Relaxed structures from a DFT study of Mo on Ir's site at the 1/2⟨110⟩ 60° dislocation in Ir (Fm-3m)

They can include metastable forms and reference structures, such as a clean host or a free molecule. Learned potentials proposed many of the starting structures, and made any amorphous part.

The defect in the dipole's cell (Ir629Mo), relaxed in PBEsol with the first 429 atoms held:
630
Lattice="41.2196 0 -0.6772 1.2199 26.5685 0.7014 0 0 8.1259" pbc="T T T"
Ir 29.19 1.041 -0.292
Ir 24.336 1.26 -0.314
Ir 26.027 3.374 -0.24
Ir 27.737 5.492 -0.171
Ir 22.82 5.698 -0.175
Ir 24.94 7.872 -0.109
Ir 20.484 8.04 -0.073
Ir 26.536 10.019 -0.053
Ir 41.806 18.627 -0.056
Ir 16.011 7.983 0.024
Ir 21.998 10.23 -0.01
Ir 28.119 12.183 -0.007
Ir 23.564 12.403 0.025
Ir 29.71 14.351 0.036
Ir 17.475 10.246 0.074
Ir 19.005 12.484 0.07
Ir 25.146 14.57 0.064
Ir 15.953 14.682 0.139
Ir 20.551 14.695 0.09
Ir 31.289 16.51 0.081
Ir 26.728 16.74 0.107
Ir 22.118 16.889 0.12
Ir 37.31 18.581 0.092
Ir 32.864 18.65 0.14
Ir 12.946 10.178 0.213
Ir 14.444 12.432 0.158
Ir 11.351 14.57 0.23
Ir 28.342 18.902 0.157
Ir 23.715 19.074 0.159
Ir 35.217 20.875 0.216
Ir 30.177 21.048 0.21
Ir 25.382 21.24 0.206
Ir 11.497 7.925 0.259
Ir 9.859 12.287 0.304
Ir 40.238 20.882 0.269
Ir 36.831 23.016 0.337
Ir 31.897 23.159 0.285
Ir 27.056 23.379 0.269
Ir 28.732 25.497 0.338
Ir 23.893 25.694 0.313
Ir 8.376 9.992 0.387
Ir 6.76 14.384 0.36
Ir 3.665 16.476 0.445
Ir 33.594 25.281 0.363
Ir 41.779 23.073 0.463
Ir 7.292 1.122 0.678
Ir 8.803 3.365 0.669
Ir 10.305 5.602 0.677
Ir 12.145 1.304 0.775
Ir 17.028 1.386 0.948
Ir 13.699 3.519 0.879
Ir 21.9 1.357 1.022
Ir 18.641 3.585 1.041
Ir 26.766 1.15 1.052
Ir 28.447 3.265 1.122
Ir 23.597 3.489 1.104
Ir 15.245 5.711 1.092
Ir 25.317 5.599 1.183
Ir 20.22 5.746 1.175
Ir 27.206 7.746 1.238
Ir 18.258 8.008 1.315
Ir 22.705 7.995 1.259
Ir 24.265 10.141 1.319
Ir 3.972 20.985 1.343
Ir 19.733 10.259 1.379
Ir 25.842 12.299 1.363
Ir 21.284 12.469 1.398
Ir 27.432 14.466 1.405
Ir 22.851 14.649 1.43
Ir 39.549 18.618 1.397
Ir 5.482 23.209 1.39
Ir 6.988 25.452 1.382
Ir 13.752 7.978 1.495
Ir 15.216 10.219 1.49
Ir 16.726 12.467 1.462
Ir 13.652 14.636 1.533
Ir 18.251 14.704 1.465
Ir 29.015 16.632 1.451
Ir 24.428 16.827 1.468
Ir 15.171 16.891 1.512
Ir 19.802 16.921 1.481
Ir 35.088 18.574 1.476
Ir 30.62 18.785 1.506
Ir 12.038 19.034 1.535
Ir 26.037 19 1.513
Ir 16.707 19.131 1.51
Ir 21.382 19.122 1.511
Ir 8.789 21.141 1.481
Ir 13.537 21.285 1.504
Ir 18.272 21.353 1.531
Ir 10.291 23.387 1.456
Ir 15.081 23.522 1.514
Ir 11.82 25.629 1.454
Ir 12.154 12.372 1.579
Ir 9.054 14.484 1.645
Ir 10.546 16.768 1.584
Ir 7.398 18.868 1.626
Ir 32.638 20.94 1.566
Ir 37.769 20.859 1.583
Ir 27.77 21.151 1.564
Ir 23.007 21.306 1.554
Ir 29.471 23.274 1.63
Ir 24.653 23.467 1.613
Ir 19.867 23.557 1.579
Ir 16.652 25.742 1.564
Ir 21.483 25.749 1.647
Ir 9.222 7.81 1.74
Ir 10.664 10.097 1.656
Ir 7.565 12.187 1.735
Ir 5.95 16.577 1.71
Ir 39.316 23.04 1.737
Ir 34.341 23.053 1.656
Ir 31.159 25.386 1.703
Ir 26.309 25.604 1.682
Ir 2.84 18.652 1.851
Ir 9.719 1.218 2.072
Ir 11.224 3.461 2.081
Ir 14.583 1.353 2.225
Ir 19.468 1.397 2.347
Ir 16.165 3.555 2.34
Ir 12.782 5.647 2.277
Ir 29.19 1.041 2.416
Ir 24.336 1.26 2.395
Ir 21.138 3.581 2.435
Ir 1.477 20.935 2.418
Ir 26.027 3.374 2.469
Ir 27.737 5.492 2.538
Ir 17.706 5.741 2.507
Ir 22.82 5.698 2.534
Ir 24.94 7.872 2.6
Ir 20.484 8.04 2.636
Ir 16.011 7.983 2.732
Ir 26.536 10.019 2.656
Ir 21.998 10.23 2.698
Ir 28.119 12.183 2.702
Ir 23.564 12.403 2.733
Ir 29.71 14.351 2.745
Ir 41.806 18.627 2.653
Ir 3.046 23.114 2.665
Ir 17.475 10.246 2.783
Ir 19.005 12.484 2.778
Ir 25.146 14.57 2.772
Ir 15.953 14.682 2.848
Ir 20.551 14.695 2.799
Ir 31.289 16.51 2.79
Ir 26.728 16.74 2.816
Ir 17.486 16.921 2.847
Ir 22.118 16.889 2.828
Ir 37.31 18.581 2.8
Ir 32.864 18.65 2.849
Ir 6.395 21.055 2.807
Ir 11.166 21.22 2.848
Ir 7.888 23.301 2.78
Ir 12.688 23.464 2.837
Ir 9.407 25.544 2.772
Ir 12.946 10.178 2.922
Ir 14.444 12.432 2.867
Ir 11.351 14.57 2.938
Ir 12.857 16.839 2.896
Ir 28.342 18.902 2.866
Ir 9.711 18.96 2.923
Ir 14.371 19.093 2.871
Ir 19.045 19.142 2.863
Ir 23.715 19.074 2.867
Ir 35.217 20.875 2.925
Ir 30.177 21.048 2.919
Ir 25.382 21.24 2.915
Ir 15.905 21.333 2.87
Ir 20.639 21.343 2.898
Ir 17.475 23.554 2.904
Ir 14.233 25.7 2.857
Ir 11.497 7.925 2.968
Ir 9.859 12.287 3.013
Ir 8.244 16.68 2.993
Ir 40.238 20.882 2.977
Ir 36.831 23.016 3.045
Ir 31.897 23.159 2.993
Ir 27.056 23.379 2.977
Ir 22.258 23.529 2.953
Ir 28.732 25.497 3.046
Ir 23.893 25.694 3.022
Ir 19.07 25.762 2.969
Ir 8.376 9.992 3.096
Ir 6.76 14.384 3.069
Ir 5.106 18.754 3.079
Ir 33.594 25.281 3.072
Ir 3.665 16.476 3.154
Ir 41.779 23.073 3.171
Ir 7.292 1.122 3.386
Ir 8.803 3.365 3.377
Ir 10.305 5.602 3.386
Ir 12.145 1.304 3.484
Ir 13.699 3.519 3.587
Ir 17.028 1.386 3.657
Ir 21.9 1.357 3.731
Ir 18.641 3.585 3.749
Ir 26.766 1.15 3.761
Ir 28.447 3.265 3.831
Ir 23.597 3.489 3.813
Ir 15.245 5.711 3.801
Ir 25.317 5.599 3.892
Ir 20.22 5.746 3.883
Ir 27.206 7.746 3.947
Ir 18.258 8.008 4.023
Ir 22.705 7.995 3.968
Ir 24.265 10.141 4.028
Ir 19.733 10.259 4.088
Ir 25.842 12.299 4.071
Ir 21.284 12.469 4.106
Ir 27.432 14.466 4.114
Ir 22.851 14.649 4.139
Ir 39.549 18.618 4.106
Ir 3.972 20.985 4.051
Ir 5.482 23.209 4.098
Ir 6.988 25.452 4.091
Ir 13.752 7.978 4.203
Ir 15.216 10.219 4.199
Ir 16.726 12.467 4.17
Ir 13.652 14.636 4.241
Ir 18.251 14.704 4.174
Ir 29.015 16.632 4.16
Ir 24.428 16.827 4.177
Ir 15.171 16.891 4.221
Ir 19.802 16.921 4.19
Ir 35.088 18.574 4.184
Ir 30.62 18.785 4.215
Ir 12.038 19.034 4.244
Ir 26.037 19 4.222
Ir 16.707 19.132 4.218
Ir 21.382 19.122 4.219
Ir 8.789 21.141 4.19
Ir 13.537 21.285 4.213
Ir 18.272 21.353 4.239
Ir 10.291 23.387 4.164
Ir 15.081 23.522 4.222
Ir 11.82 25.629 4.163
Ir 12.154 12.372 4.288
Ir 10.546 16.768 4.292
Ir 7.398 18.868 4.335
Ir 32.638 20.94 4.275
Ir 37.769 20.859 4.292
Ir 27.77 21.151 4.273
Ir 23.007 21.306 4.263
Ir 29.471 23.274 4.339
Ir 24.653 23.467 4.322
Ir 19.867 23.557 4.287
Ir 16.652 25.742 4.273
Ir 9.222 7.81 4.449
Ir 10.664 10.097 4.365
Ir 7.565 12.187 4.444
Ir 9.054 14.484 4.353
Ir 5.95 16.577 4.419
Ir 39.316 23.04 4.446
Ir 34.341 23.053 4.365
Ir 31.159 25.386 4.411
Ir 26.309 25.604 4.39
Ir 21.483 25.749 4.355
Ir 2.84 18.652 4.56
Ir 9.719 1.218 4.78
Ir 11.224 3.461 4.79
Ir 14.583 1.353 4.933
Ir 16.165 3.555 5.048
Ir 12.782 5.647 4.985
Ir 29.19 1.041 5.125
Ir 24.336 1.26 5.103
Ir 19.468 1.397 5.056
Ir 21.138 3.581 5.144
Ir 1.477 20.935 5.127
Ir 26.027 3.374 5.178
Ir 27.737 5.492 5.246
Ir 17.706 5.741 5.216
Ir 22.82 5.698 5.243
Ir 24.94 7.872 5.308
Ir 20.484 8.04 5.344
Ir 16.011 7.983 5.441
Ir 26.536 10.019 5.365
Ir 21.998 10.23 5.407
Ir 28.119 12.183 5.411
Ir 23.564 12.403 5.442
Ir 41.806 18.627 5.361
Ir 3.046 23.114 5.374
Ir 17.475 10.246 5.492
Ir 19.005 12.484 5.487
Ir 29.71 14.351 5.454
Ir 25.146 14.57 5.481
Ir 20.551 14.695 5.508
Ir 31.289 16.51 5.499
Ir 26.728 16.74 5.525
Ir 22.118 16.889 5.537
Ir 37.31 18.581 5.509
Ir 6.395 21.055 5.516
Ir 7.888 23.301 5.489
Ir 12.688 23.464 5.546
Ir 9.407 25.544 5.481
Ir 12.946 10.178 5.63
Ir 14.444 12.432 5.576
Ir 11.351 14.57 5.647
Ir 15.953 14.682 5.556
Ir 12.857 16.839 5.605
Ir 17.486 16.921 5.556
Ir 32.864 18.65 5.557
Ir 28.342 18.902 5.574
Ir 9.711 18.96 5.631
Ir 14.371 19.093 5.58
Ir 19.045 19.142 5.572
Ir 23.715 19.074 5.576
Ir 35.217 20.875 5.634
Ir 30.177 21.048 5.628
Ir 11.166 21.22 5.557
Ir 25.382 21.24 5.623
Ir 15.905 21.333 5.579
Ir 20.639 21.343 5.607
Ir 17.475 23.554 5.613
Ir 14.233 25.7 5.565
Ir 11.497 7.925 5.676
Ir 9.859 12.287 5.722
Ir 8.244 16.68 5.702
Ir 40.238 20.882 5.686
Ir 31.897 23.159 5.702
Ir 27.056 23.379 5.686
Ir 22.258 23.529 5.662
Ir 23.893 25.694 5.73
Ir 19.07 25.762 5.678
Ir 8.376 9.992 5.804
Ir 6.76 14.384 5.778
Ir 5.106 18.754 5.788
Ir 36.831 23.016 5.754
Ir 33.594 25.281 5.78
Ir 28.732 25.497 5.755
Ir 3.665 16.476 5.862
Ir 41.779 23.073 5.88
Ir 7.292 1.122 6.095
Ir 8.803 3.365 6.086
Ir 10.305 5.602 6.094
Ir 12.145 1.304 6.192
Ir 13.699 3.519 6.296
Ir 17.028 1.386 6.366
Ir 21.9 1.357 6.439
Ir 26.766 1.15 6.47
Ir 28.447 3.265 6.539
Ir 23.597 3.489 6.521
Ir 18.641 3.585 6.458
Ir 15.245 5.711 6.509
Ir 25.317 5.599 6.6
Ir 20.22 5.746 6.592
Ir 27.206 7.746 6.655
Ir 18.258 8.008 6.732
Ir 22.705 7.995 6.677
Ir 24.265 10.141 6.737
Ir 19.733 10.259 6.796
Ir 25.842 12.299 6.78
Ir 21.284 12.469 6.815
Ir 27.432 14.466 6.823
Ir 22.851 14.649 6.848
Ir 39.549 18.618 6.814
Ir 3.972 20.985 6.76
Ir 5.482 23.209 6.807
Ir 6.988 25.452 6.799
Ir 13.752 7.978 6.912
Ir 15.216 10.219 6.908
Ir 16.726 12.467 6.879
Ir 18.251 14.704 6.882
Ir 29.015 16.632 6.869
Ir 24.428 16.827 6.886
Ir 15.171 16.891 6.929
Ir 19.802 16.921 6.899
Ir 35.088 18.574 6.893
Ir 30.62 18.785 6.923
Ir 26.037 19 6.931
Ir 16.707 19.132 6.927
Ir 21.382 19.122 6.928
Ir 8.789 21.141 6.899
Ir 13.537 21.285 6.922
Ir 18.272 21.353 6.948
Ir 10.291 23.387 6.873
Ir 15.081 23.522 6.931
Ir 11.82 25.629 6.871
Ir 12.154 12.372 6.997
Ir 13.652 14.636 6.95
Ir 10.546 16.768 7.001
Ir 7.398 18.868 7.043
Ir 12.038 19.034 6.952
Ir 32.638 20.94 6.983
Ir 37.769 20.859 7.001
Ir 27.77 21.151 6.981
Ir 23.007 21.306 6.971
Ir 29.471 23.274 7.048
Ir 24.653 23.467 7.03
Ir 19.867 23.557 6.996
Ir 16.652 25.742 6.982
Ir 10.664 10.097 7.074
Ir 9.054 14.484 7.062
Ir 5.95 16.577 7.128
Ir 34.341 23.053 7.074
Ir 31.159 25.386 7.12
Ir 26.309 25.604 7.099
Ir 21.483 25.749 7.064
Ir 9.222 7.81 7.158
Ir 7.565 12.187 7.153
Ir 39.316 23.04 7.155
Ir 2.84 18.652 7.269
Ir 9.719 1.218 7.489
Ir 11.224 3.461 7.498
Ir 14.583 1.353 7.642
Ir 12.782 5.647 7.694
Ir 19.468 1.397 7.765
Ir 16.165 3.555 7.757
Ir 1.477 20.935 7.836
Ir 21.138 3.581 7.852
Ir 17.706 5.741 7.925
Ir 3.046 23.114 8.083
Ir 6.395 21.055 8.225
Ir 7.888 23.301 8.198
Ir 9.407 25.544 8.19
Ir 12.857 16.839 8.313
Ir 17.486 16.921 8.265
Ir 9.711 18.96 8.34
Ir 14.371 19.093 8.289
Ir 19.045 19.142 8.28
Ir 11.166 21.22 8.266
Ir 15.905 21.333 8.287
Ir 20.639 21.343 8.316
Ir 12.688 23.464 8.254
Ir 17.475 23.554 8.321
Ir 14.233 25.7 8.274
Ir 8.244 16.68 8.411
Ir 22.258 23.529 8.371
Ir 19.07 25.762 8.387
Ir 5.106 18.754 8.497
Ir 34.018 0.872 -0.262
Ir 38.848 0.857 -0.191
Ir 35.628 3.041 -0.196
Ir 30.854 3.17 -0.224
Ir 32.513 5.323 -0.163
Ir 40.428 3.069 -0.131
Ir 37.257 5.265 -0.141
Ir 34.149 7.5 -0.118
Mo 38.821 7.467 -0.115
Ir 29.5 7.64 -0.12
Ir 35.734 9.695 -0.085
Ir 40.36 9.689 -0.111
Ir 31.113 9.81 -0.072
Ir 37.292 11.901 -0.063
Ir 38.824 14.128 -0.054
Ir 40.341 16.377 -0.074
Ir 32.692 11.983 -0.032
Ir 34.265 14.157 0.004
Ir 35.823 16.354 0.028
Ir 5.27 12.091 0.448
Ir 38.462 25.214 0.425
Ir 2.273 7.55 0.543
Ir 6.923 7.705 0.469
Ir 3.772 9.811 0.503
Ir 2.172 14.212 0.517
Ir 2.463 0.949 0.604
Ir 3.997 3.191 0.607
Ir 0.763 5.301 0.564
Ir 5.507 5.436 0.587
Ir 0.679 11.969 0.553
Ir 36.433 0.845 1.12
Ir 31.607 0.942 1.075
Ir 33.25 3.097 1.144
Ir 38.035 3.05 1.186
Ir 34.883 5.276 1.199
Ir 39.611 5.272 1.22
Ir 30.13 5.397 1.185
Ir 36.493 7.469 1.23
Ir 41.151 7.495 1.228
Ir 31.816 7.558 1.232
Ir 33.422 9.735 1.276
Ir 38.053 9.672 1.25
Ir 28.818 9.905 1.29
Ir 34.993 11.923 1.308
Ir 39.589 11.91 1.264
Ir 30.401 12.074 1.334
Ir 36.545 14.126 1.333
Ir 41.103 14.161 1.256
Ir 38.084 16.354 1.338
Ir 2.131 25.276 1.272
Ir 31.986 14.24 1.375
Ir 33.557 16.404 1.414
Ir 36.026 25.218 1.743
Ir 6.079 9.895 1.806
Ir 4.466 14.288 1.794
Ir 40.906 25.24 1.843
Ir 0.049 0.884 1.902
Ir 1.599 3.12 1.933
Ir 3.129 5.363 1.928
Ir 4.606 7.619 1.869
Ir 1.46 9.746 1.894
Ir 2.973 12.011 1.861
Ir 1.386 16.412 1.887
Ir 4.875 1.031 1.996
Ir 6.399 3.274 1.99
Ir 7.892 5.522 1.959
Ir 34.02 0.874 2.447
Ir 38.847 0.853 2.517
Ir 35.645 3.058 2.513
Ir 30.853 3.169 2.485
Ir 32.509 5.322 2.545
Ir 40.437 3.053 2.587
Ir 37.249 5.256 2.569
Ir 34.131 7.501 2.599
Ir 38.822 7.467 2.563
Ir 29.502 7.64 2.591
Ir 35.737 9.692 2.625
Ir 40.365 9.699 2.599
Ir 31.113 9.81 2.635
Ir 40.341 16.379 2.635
Ir 37.286 11.919 2.655
Ir 32.692 11.984 2.675
Ir 38.825 14.133 2.655
Ir 34.264 14.158 2.711
Ir 35.823 16.352 2.738
Ir 4.558 25.356 2.693
Ir 38.462 25.213 3.134
Ir 6.921 7.705 3.179
Ir 3.774 9.813 3.212
Ir 5.271 12.092 3.157
Ir 2.172 14.211 3.225
Ir 2.464 0.949 3.312
Ir 3.998 3.19 3.315
Ir 0.759 5.303 3.274
Ir 5.507 5.435 3.294
Ir 2.29 7.549 3.26
Ir 0.669 11.95 3.26
Ir 36.432 0.846 3.828
Ir 31.608 0.943 3.783
Ir 33.251 3.098 3.852
Ir 38.038 3.052 3.896
Ir 34.883 5.277 3.908
Ir 39.616 5.266 3.937
Ir 30.128 5.396 3.894
Ir 36.486 7.472 3.947
Ir 41.156 7.495 3.944
Ir 31.816 7.558 3.943
Ir 33.42 9.74 3.984
Ir 38.05 9.68 3.966
Ir 28.817 9.906 3.998
Ir 34.989 11.924 4.018
Ir 39.588 11.91 3.974
Ir 30.401 12.074 4.043
Ir 36.544 14.127 4.043
Ir 41.104 14.16 3.964
Ir 38.084 16.356 4.047
Ir 2.13 25.278 3.981
Ir 31.986 14.239 4.084
Ir 33.556 16.404 4.123
Ir 6.08 9.896 4.515
Ir 4.466 14.287 4.503
Ir 36.027 25.218 4.452
Ir 0.05 0.884 4.613
Ir 1.605 3.119 4.643
Ir 3.133 5.36 4.637
Ir 4.606 7.619 4.58
Ir 1.459 9.743 4.604
Ir 2.972 12.011 4.569
Ir 1.386 16.41 4.596
Ir 40.907 25.239 4.552
Ir 4.876 1.032 4.705
Ir 6.4 3.274 4.699
Ir 7.894 5.52 4.668
Ir 34.02 0.874 5.155
Ir 38.847 0.853 5.226
Ir 35.645 3.058 5.226
Ir 30.853 3.169 5.194
Ir 40.436 3.053 5.278
Ir 32.509 5.321 5.254
Ir 37.249 5.256 5.274
Ir 34.132 7.5 5.291
Ir 38.821 7.47 5.333
Ir 29.503 7.64 5.296
Ir 35.737 9.692 5.33
Ir 40.365 9.699 5.305
Ir 31.113 9.81 5.345
Ir 37.288 11.918 5.347
Ir 40.341 16.379 5.343
Ir 32.692 11.984 5.386
Ir 38.825 14.133 5.364
Ir 34.265 14.157 5.421
Ir 35.823 16.352 5.444
Ir 4.56 25.355 5.402
Ir 38.462 25.212 5.843
Ir 6.921 7.704 5.885
Ir 3.774 9.813 5.921
Ir 5.271 12.092 5.865
Ir 2.172 14.211 5.934
Ir 2.464 0.948 6.021
Ir 3.998 3.19 6.025
Ir 0.759 5.304 5.979
Ir 5.507 5.435 6.004
Ir 2.291 7.55 5.952
Ir 0.669 11.95 5.972
Ir 36.432 0.845 6.536
Ir 31.607 0.942 6.491
Ir 33.25 3.097 6.56
Ir 38.036 3.051 6.606
Ir 34.883 5.277 6.618
Ir 30.13 5.397 6.603
Ir 39.612 5.271 6.652
Ir 36.492 7.47 6.663
Ir 41.149 7.495 6.661
Ir 31.816 7.558 6.654
Ir 33.422 9.736 6.693
Ir 38.053 9.672 6.683
Ir 28.818 9.904 6.707
Ir 34.993 11.923 6.726
Ir 39.59 11.909 6.685
Ir 41.103 14.161 6.671
Ir 2.13 25.278 6.687
Ir 30.401 12.073 6.751
Ir 36.545 14.125 6.754
Ir 31.986 14.239 6.792
Ir 33.557 16.404 6.831
Ir 38.083 16.354 6.757
Ir 6.08 9.895 7.224
Ir 4.466 14.288 7.211
Ir 36.026 25.218 7.16
Ir 0.05 0.884 7.324
Ir 3.129 5.364 7.345
Ir 4.606 7.619 7.29
Ir 1.46 9.745 7.314
Ir 2.973 12.011 7.276
Ir 1.386 16.412 7.304
Ir 40.907 25.24 7.262
Ir 4.875 1.032 7.414
Ir 1.6 3.12 7.351
Ir 6.399 3.274 7.407
Ir 7.892 5.521 7.376
Ir 4.558 25.356 8.111
